{"formula": "unsupported (112) thin film of I41/amd anatase TiO2 with a thickness of 6 metal-atom layers", "case": "O → NH substitution, 1 per 29 Å² on each side", "xc": "r²SCAN+rVV10", "remark": "the same calculation in HSE06 missed its lab check; sensitive to the arrangement of H; the k-mesh can miss a band edge", "IE from the bulk valence band edge (two-face mean) [eV]": 7.19}
{"formula": "the reaction OC(O)C(O)CC(O)O* → OC(O)CC(O)CO* + O* on Cu(111)", "xc": "RPBE//rev-vdW-DF2", "remark": "not checked against measurements", "reaction energy with each species adsorbed separately [eV]": 0.66}
{"formula": "H_i in a-In-Ga-Zn-O (In:Ga:Zn = 1:3:6)", "case": "sample-averaged value", "xc": "HSE06 + transition-state theory with r²SCAN prefactors", "remark": "a learned potential made the glass; the activation energy is too high, to judge by measurements", "log10 of the defect diffusion coefficient in cm²/s at 100 °C, with the Fermi level at the CBM and trapping at charge -1": -17.1, "log10 of the defect diffusion coefficient in cm²/s at 200 °C, with the Fermi level at the CBM and trapping at charge -1": -13.8, "log10 of the defect diffusion coefficient in cm²/s at 300 °C, with the Fermi level at the CBM and trapping at charge -1": -11.6, "log10 of the defect diffusion coefficient in cm²/s at 400 °C, with the Fermi level at the CBM and trapping at charge -1": -10.1}
{"formula": "reaction Ti(NH2)CpCl2* → TiCp(NH)Cl2* + H* on N/Ti-terminated TiN(100)", "xc": "harmonic transition-state theory on RPBE//rev-vdW-DF2", "remark": "further bonds break past the saddle", "base-10 logarithm of the forward reaction rate constant in s⁻¹ at 200 °C": 1.6, "base-10 logarithm of the forward reaction rate constant in s⁻¹ at 300 °C": 3.6, "base-10 logarithm of the forward reaction rate constant in s⁻¹ at 400 °C": 5.0, "base-10 logarithm of the per-site reverse rate constant in s⁻¹ at 300 °C and unit coverages": 2.8}
{"formula": "surface-bound CO2 on IrSi (011) in the b < a < c axis setting, Si-terminated", "xc": "detailed balance with unit sticking on r²SCAN+rVV10//rev-vdW-DF2", "remark": "the same calculation in rev-vdW-DF2 missed its lab check on binding energies", "common logarithm of the desorption rate coefficient k_des in s⁻¹ at 200 °C": 3.6, "common logarithm of the desorption rate coefficient k_des in s⁻¹ at 300 °C": 5.8, "common logarithm of the desorption rate coefficient k_des in s⁻¹ at 400 °C": 7.3}
{"formula": "monoclinic HfO2(001) after amination, with bridge-bonded NH2 at 3.8 nm⁻² and bridge-bonded OH at 3.8 nm⁻²", "case": "Cl atom (bonded to Hf of the surface; accepting an H bond from N, accepting an H bond from O) of reacted SiMe3Cl (split into C3H9Si (on N) and Cl (on Hf)), adsorption density 0.95 nm⁻²", "xc": "r²SCAN+rVV10", "remark": "the surface is metastable, as it has a lower form; other products may be lower", "length of the Cl-Hf bond to the substrate [Å]": 2.61, "H···acceptor distance of the hydrogen bond accepted from O [Å]": 2.20, "H···acceptor distance of the hydrogen bond accepted from N [Å]": 2.39, "height h above the top non-H atom of the adsorbate-free slab [Å]": 1.1}
{"formula": "breakdown of Mo(CO)2* into Mo(CO)* and CO* on an Mo(321) surface carrying a preadsorbed N layer of 10.8 atoms per nm²", "case": "simulation cell of 1.11 nm² in the surface plane", "xc": "optB88-vdW//rev-vdW-DF2", "remark": "this method puts whole depositions too far uphill; the surface itself rearranges; the layer rearranges into a higher form than its reference, and a lower one may exist; the layer rearranges into a lower form than its reference; the layer has a lower arrangement that the search missed; the search may have missed a lower arrangement of the layer", "reaction energy with each species adsorbed separately [eV]": -0.52}
{"formula": "diamond cubic silicon", "case": "Pt interstitial (Pt(i)), charge +1, spin 1/2, about C2h symmetry, nucleus: Si with 4 Si at 2.32 to 2.58 Å and 1 Pt at 2.39 Å, with the most spin, mean of 2 alike", "xc": "r²SCAN on HSE06 geometries", "remark": "probably depends on the cell's size; the isotropic part lacks core polarization", "²⁹Si isotropic hyperfine coupling constant [MHz]": -19.4, "axial spin-dipolar term b of the ²⁹Si A-tensor (A∥ = a_iso + 2b) [MHz]": -11.2}
{"formula": "the L12 Al3Sc(111) / 8.1 O atoms per nm² / L12 Al3Sc(111) junction", "case": "listed from the bottom up, close-packed rows parallel, the two leads aligned", "xc": "PBEsol + Landauer transport", "remark": "the same calculation in r2SCAN missed its lab check on sharp joins of pure metals; an idealized interface; a lower structure may exist", "specific resistance [fΩ m²]": 2.22, "mean reflection coefficient for electrons [%]": 54.5, "G/A (Landauer) [×10¹⁵ S/m²]": 0.2460}
{"formula": "thermal ALD of Ir on Ir(111) from IrCl(CO)3, then N2O", "case": "doses: 10 Pa for 2 s then 100 Pa for 10 s, with 5 s purges", "xc": "a mean-field microkinetic model on optB88-vdW//rev-vdW-DF2 (worse than guessing on published processes)", "remark": "this model missed its lab check; the model has no sink for the precursor's carbon, so any that stays limits growth; unlimited, CVD-like growth from an endless supply of gas", "net per-cycle Ir growth at 300 °C [atoms/nm²]": 41}
{"formula": "amorphous Ga-Zn oxide (Ga:Zn = 1:5)", "case": "O atom (bonded to 4 Zn; 3.97 Å from the defect) at interstitial H (charge -1; as a hydroxyl; nearest metals Zn at 2.4 Å, Zn at 2.4 Å, Zn at 2.6 Å, Zn at 2.6 Å and Zn at 3.3 Å)", "xc": "r2SCAN", "remark": "not checked against measurements; a learned potential made the glass; it may ionize in a larger cell; metals trap two of the electrons, and in HSE06 such forms are almost never as stable as charge +1; includes a lasting rearrangement of the glass; without the cell's charged background, about 0.2 eV higher per unit of positive charge; with the core hole its sign may differ", "O 1s binding energy shift in the initial-state approximation, relative to the O mean in the pristine film [eV]": -0.32, "initial-state chemical shift of the O 1s XPS binding energy from the same atom's defect-free value [eV]": -0.12}
{"formula": "bond scission in adsorbed SiH3Cl yielding SiH3* + Cl* on the Ni/Si termination of NiSi(010) (Miller indices for b < a < c)", "xc": "r²SCAN+rVV10//rev-vdW-DF2", "remark": "not checked against measurements; a pose with a barely broken bond is lower", "reaction energy with each species adsorbed separately [eV]": -0.60}
{"formula": "gas-phase dissociation SiMe2(CF3) → SiMe2 + CF3", "xc": "r²SCAN-D4//ωB97X-D3(BJ)", "remark": "not checked against measurements", "bond cleavage energy at 0 K [eV]": 2.81}
{"formula": "gaseous CH3CF2⁻", "case": "singlet, anion of: 1,1-difluoroethyl radical", "xc": "ωB97X-D3(BJ)", "C-F bond distance [Å]": 1.459, "r(C-C) [Å]": 1.527, "shortest carbon–hydrogen bond length [Å]": 1.095, "longest C–H bond length [Å]": 1.106}
{"formula": "an interstitial O2 molecule in amorphous In-Ga oxide (In:Ga = 2:1)", "case": "at a site beside a void where it rests at charge 0 as a triplet O2 molecule, with O bonded to no metal, and O bonded to no metal", "xc": "HSE06 (relaxed in HSE06)", "remark": "a learned potential made the glass; not checked against measurements, and a related check on crystals missed; one site in one model", "(0/2−) charge transition level below the CBM [eV]": 0.08, "(0/−) charge transition level below the CBM [eV]": 0.46, "(−/2−) charge transition level below the CBM [eV]": -0.29}
{"formula": "zinc blende GeSi", "sg": "F-43m", "case": "Mg-on-Ge substitution (Mg(Ge)), ordered structure, -2 charge state, defect concentration 1×10²⁰ cm⁻³, 300 K, RTA, electron-phonon scattering neglected", "xc": "HSE06 (partly with r²SCAN force constants) + T-matrix and Boltzmann transport", "remark": "the same calculation in r2SCAN missed its lab check on dopants that give free carriers; the change in the bonds probably reaches beyond the atoms calculated; the real, disordered material conducts heat much less well", "cut-off frequency below which phonon modes account for 50% of the lattice heat conduction [THz]": 1.5, "phonon mean free path ℓ at which the normalised accumulated κ is 50% [nm]": 730}